crystal	space group	theory	result
Fe2Rh5Pd	I4/mmm	r2SCAN meta-GGA	shear modulus μ 117 GPa; Young's modulus of elasticity 302 GPa; Poisson's ratio ν 0.29; ρ 11.2 g cm⁻³; incompressibility K 236 GPa; universal elastic anisotropy (A_U) 0.69
Sb4O5Cl2	P2_1/c	r²SCAN+rVV10	rate of change of the band gap with pressure -49.4 meV/GPa; calculated slope of E_g versus the natural logarithm of volume 1.78 eV; calculated a_V (lowest direct gap) 1.83 eV; incompressibility K 36.0 GPa